Task: estimate the PBEsol result for the (001) face of scheelite RbReO4 (13.0 Å film).
Answer: EA 3.25 eV

Task: estimate the HISS result for KCuS (space group Pnma).
Answer: calculated band gap 3.48 eV

Q: What does HSE06 give for the (100) face of CaPd2Sb (space group Pnma) (11.3 Å film) (remark: doubtful: it includes the strain energy of another functional's geometry)?
A: The surface energy per unit area is 1.08 J/m2.

Task: estimate the SCAN+rVV10 result for a rhenium atom occupying a niobium lattice site in GdNbO4 (space group C2/c) (1 in 4).
Answer: M_tot per cell 30 μ_B and largest atomic spin magnetic moment 6.843 μ_B

Q: What does WC give for a tellurium atom occupying a sulfur lattice site (site 1 of 3) in ordered Mg0.5Zn0.5S0.75Se0.25 (space group Pm) (1 in 12)?
A: The calculated largest Eg near the Fermi energy is 2.231 eV and the calculated energy gap between occupied and unoccupied states is 2.231 eV.

Q: What does SOGGA11 give for a chlorine atom occupying a bromine lattice site in CsBeBr3 (space group R3m) (1 in 27) (remark: doubtful: it includes the strain energy of another functional's geometry)?
A: The ΔE_sub is -0.43 eV.

Task: estimate the EAM (force field) result for the (11-20) surface of Co4NiCu2 (space group R3m) (6.1 Å film).
Answer: surface energy per unit area 2.08 J/m2

Q: What does r2SCAN give for Sb substituting for Si in A15 Mo3Si (space group Pm-3n) (1 in 8)?
A: The unit-cell parameter a is 4.912 angstrom, the ⟨dNN⟩ (dopant site, 12-fold coordination) is 2.812 angstrom and the ΔV_atom/V_atom is 1.711 %.

Task: estimate the WC result for Fe substituting for Ta in Ta2O5 (space group Cmmm) (1 in 8) (remark: doubtful: it includes the strain energy of another functional's geometry).
Answer: ΔE_sub 8.06 eV

Q: What does rev-vdW-DF2 give for a neutral hydrogen interstitial defect in Al3N2As (space group P6_3mc) (48-atom cell)?
A: The average DOS within approximately ±0.4 eV of the Fermi level is 0.082 states/eV per atom.

Q: What does HSE06+D3(BJ) give for a two-dimensional structure of ordered Sn0.8Ge0.2S0.8Se1.2 (space group Cm) (1 layer)?
A: The calculated lowest direct bandgap is 1.357 eV and the hole conductivity effective mass (directional harmonic mean) is 0.332 m_e.

Q: What does PBEsol give for the (100) face of Ti5PtZn2 (space group I4/mmm) (7.6 Å film)?
A: The calculated band gap is 0.00 eV.

Q: What does r2SCAN give for InNiGe (space group F-43m)?
A: The average DOS within approximately ±0.4 eV of the Fermi level is 0.368 states/eV per atom.

Q: What does HISS give for the (001) face of SrNiO3 (space group Pnma) (5.3 Å film)?
A: The calculated lowest direct bandgap is 1.881 eV.

Q: What does PBEsol give for a calcium atom occupying a barium lattice site (site 2 of 2) in Ba3ScNb2O9 (space group P-3m1) (1 in 6)?
A: The ΔE_sub is 0.69 eV.

Task: estimate the HSE06 result for a zinc atom occupying a silver lattice site in Au3Ag2Bi3 (space group P6_3/mcm) (1 in 8).
Answer: average DOS within approximately ±0.4 eV of the Fermi level 0.323 states/eV per atom

Task: estimate the r2SCAN result for a zinc atom occupying a copper lattice site in Cu2GeS2Se (space group Imm2) (1 in 10).
Answer: unit-cell parameter a 3.929 angstrom, b lattice parameter 11.25 angstrom, unit cell dimension c 5.322 angstrom, ⟨dNN⟩ (dopant site, 4-fold coordination) 2.381 angstrom and ΔV_atom/V_atom 1.391 %

Task: estimate the PBEsol result for Al substituting for In (site 3 of 5) in Au4In5Sn3 (space group Cm) (1 in 15).
Answer: ΔE_sub -0.04 eV

Task: estimate the HSE06 result for a neutral molybdenum-site vacancy (site 2 of 2) in MoNCl3 (space group P-1) (40-atom cell, from the pure elements) (remark: doubtful: it includes the strain energy of another functional's geometry).
Answer: E_f 7.36 eV

Task: estimate the MACE-MPA-0 (machine-learned potential) result for a phosphorus atom occupying an arsenic lattice site in Y6MnAs2 (space group P31m) (1 in 6).
Answer: ΔE_sub 0.04 eV

Task: estimate the r2SCAN result for the (110) face of Ag3Cu7 (space group Pmmm) (8.1 Å film) (remark: doubtful: the cells may differ in a second way, such as a distortion that only some of them made, so their differences needn't come from the stated change).
Answer: film thickness (nucleus to nucleus) 6.527 angstrom

Q: What does PBEsol+SOC give for the (101) face of Gd2O2Te (space group I4/mmm) (3.7 Å film)?
A: The calculated band gap is 0.89 eV.

Q: What does PBEsol give for a lithium atom occupying a copper lattice site (site 1 of 3) in Ca4Cu3Al (space group Pmm2) (1 in 12)?
A: The average DOS within approximately ±0.4 eV of the Fermi level is 0.679 states/eV per atom.

Q: What does MACE-MPA-0 (machine-learned potential) give for ordered FeSi0.25Ge0.75 (space group Im-3m)?
A: The bulk modulus is 242 GPa.

Task: estimate the optB86b-vdW result for the (111) face of WO2 (space group Fm-3m) (14.1 Å film).
Answer: workfunction 3.81 eV
Experimentally, WO2 (P21/c) has a work function of 4.95 eV.

Q: What does HSE06 give for the (010) surface of GaTaO4 (space group Pbcn) (5.8 Å film)?
A: The ionisation energy is 8.62 eV.

Q: What does r2SCAN give for Zn2PbTe4 (space group Fmm2)?
A: The average DOS within approximately ±0.4 eV of the Fermi level is 0.275 states/eV per atom.

Q: What does MACE-MPA-0 (machine-learned potential) give for V2Fe3Si (space group P6_3/mmc)?
A: The polycrystalline shear modulus in the Voigt-Reuss-Hill approximation is 80.12 GPa, the E_VRH is 211.0 GPa, the elastic constant C11 is 348.9 GPa, the elastic constant C12 is 137.8 GPa, the elastic constant C13 is 112.7 GPa and the elastic constant C33 is 308.1 GPa.

Task: estimate the r²SCAN+rVV10 result for a copper atom occupying an iridium lattice site in IrRh (space group R-3m) (1 in 16).
Answer: average DOS within approximately ±0.4 eV of the Fermi level 1.072 states/eV per atom

Q: What does HSE06 give for the (010) face of ordered Pb2CdS1.5Se1.5 (space group C2/m) (12.4 Å film)?
A: The EA is 3.23 eV.

Task: estimate the PET-OMat-S (machine-learned potential) result for Ca2SiS4 (space group Fddd).
Answer: volume 24.5 Å³/atom

Q: What does PET-OMat-S (machine-learned potential) give for an iridium atom occupying a silicon lattice site in SiC2N4 (space group Pn-3m) (1 in 8)?
A: The ΔE_sub is 7.33 eV.